Calculated properties

According to r2SCAN+rVV10, C₈H₉NTe [P1̄, triclinic] (remark: doubtful) has a mh* (harmonic average over directions) of 4.507 mₑ. At the LDA level, Sr₂TiPbO₆ [R3, rhombohedral] (in the unit cell of Sr₂ZrPbO₆) shows a mh* (harmonic average over directions) of 2.075 mₑ. According to HSE06, BaSrLaTaO₆ [Cm, monoclinic] (remark: doubtful) has a mh* (harmonic average over directions) of 2.980 mₑ. According to r2SCAN, SnPb5S2Se4 [C2/m] (remark: doubtful) has a mh* (harmonic average over directions) of 0.128 mₑ. At the LDA level, magnesium titanium trioxide (MgTiO₃) [P4mm, tetragonal] (remark: doubtful) shows a mh* (harmonic average over directions) of 1.329 mₑ. At the optB88-vdW level, MgLu₂SiO₆ [R3̄, rhombohedral] (remark: doubtful) shows a mh* (harmonic average over directions) of 2.241 mₑ. At the LDA level, Ca₆SO₂Cl₆ [P3̄1m, trigonal] shows a mh* (harmonic average over directions) of 1.251 mₑ. According to HSE06, Li₂SiWO₆ [R3, rhombohedral] (remark: doubtful: two programs disagree under PBEsol) has a mh* (harmonic average over directions) of 2.460 mₑ. At the rVV10 level, C₃₈H₄₀Cl₆N₆O₂S₂ [P1̄, triclinic] (at p = 0.5 GPa) shows a mh* (harmonic average over directions) of 0.917 mₑ. At the LDA level, silicon(IV) oxide (SiO₂) [I4̄2d, tetragonal] (at p = 6 GPa) (remark: doubtful) shows a mh* (harmonic average over directions) of 5.133 mₑ. At the PBEsol level, silver gallium ditelluride (AgGaTe₂) [I4̄2d, tetragonal] (remark: doubtful: the gap is so narrow that the bands may be inverted) shows a mh* (harmonic average over directions) of 0.078 mₑ. According to PBEsol+U, HgGaF5 [Immm] has a mh* (harmonic average over directions) of 1.545 mₑ. According to TM, LaInS₂ [R3̄m, rhombohedral] (at p = 1.5 GPa) has a mh* (harmonic average over directions) of 0.361 mₑ. According to mBJ, ordered Al₂Sn₀.₅Si₀.₅Te [I4̄, tetragonal] (remark: doubtful) has a mh* (harmonic average over directions) of 0.289 mₑ. At the mBEEF level, HfP₂O₆F₂ [P3̄m1, trigonal] (remark: doubtful) shows a mh* (harmonic average over directions) of 2.266 mₑ. At the r2SCAN level, C₆H₂₂Br₄N₂Sn [P1̄, triclinic] (at p = 1 GPa) shows a mh* (harmonic average over directions) of 2.524 mₑ. At the LDA level, CdAl₄Sb₄Se [R3m, rhombohedral] (+2.4% [112̄0] uniaxial strain, lateral dimensions fixed) shows a mh* (harmonic average over directions) of 0.167 mₑ. At the r2SCAN level, InGaAl5P7 [R3m] shows a mh* (harmonic average over directions) of 0.406 mₑ. According to r2SCAN, Ta₂MoO₈ [Cmm2, orthorhombic] (ε_biax = +2.4% in the (100) plane, all other strains zero) has a mh* (harmonic average over directions) of 2.512 mₑ, an E_strained − E_unstrained of 19.49 meV per atom and a mean in-plane stress (negative in compression) of 8.916 GPa. According to r2SCAN, ordered Mg₀.₄Cd₀.₆S₀.₆Se₀.₄ [Imm2, orthorhombic] (-1% strain applied along the [001] axis) has a mh* (harmonic average over directions) of 0.543 mₑ, an E_strained − E_unstrained of 0.225 meV per atom and a stress along the uniaxial loading direction (positive for tension) of -0.241 GPa. According to TASK, Se [C2221] (-1% uniaxial strain along [010]) has a mh* (harmonic average over directions) of 0.885 mₑ. Measurements on unstrained Se (trigonal, P3121) find a hole mass of 1.4 m_e (density-of-states). According to r2SCAN+D3(BJ), TeAsI [P2₁/m, monoclinic] ((100) biaxial strain, ε = +1.2%) has a mh* (harmonic average over directions) of 0.600 mₑ, an E_strained − E_unstrained of 1.521 meV per atom and a mean in-plane stress (negative in compression) of 0.620 GPa. At the WC level, ordered Ga₀.₂Al₀.₈N [I4/m, tetragonal] shows a mh* (harmonic average over directions) of 0.592 mₑ. At the r2SCAN level, In3Ga2N5 [C2/m] (remark: doubtful) shows a mh* (harmonic average over directions) of 0.636 mₑ. At the r2SCAN+D4 level, C₂₈H₃₀O₂S₂ [P1̄, triclinic] (remark: doubtful: the cell isn't fully relaxed) shows a mh* (harmonic average over directions) of 2.291 mₑ. According to r2SCAN, Sc2In3Al2N7 [I4mm] has a mh* (harmonic average over directions) of 0.559 mₑ. According to M11-L, Ge₂PN₃ [P2₁, monoclinic] has a mh* (harmonic average over directions) of 0.619 mₑ and a median ħω of optical transitions of 4.571 eV. At the PBEsol level, BaLaNiSbO₆ [Cm, monoclinic] (at p = 2 GPa) (remark: doubtful) shows a mh* (harmonic average over directions) of 1.581 mₑ. According to AM05, K₂LaSbTe₃S [Pm, monoclinic] has a mh* (harmonic average over directions) of 1.044 mₑ. At the LDA level, rhombohedral boron nitride shows a mh* (harmonic average over directions) of 0.893 mₑ. At the LDA level, C₄H₆Cl₁₀Si₄ [P1̄, triclinic] (at p = 2 GPa) shows a mh* (harmonic average over directions) of 1.670 mₑ. According to vdW-DF3-opt2, ordered Ba₀.₂₅Ca₀.₇₅O₃ [C2, monoclinic] has a mh* (harmonic average over directions) of 2.538 mₑ.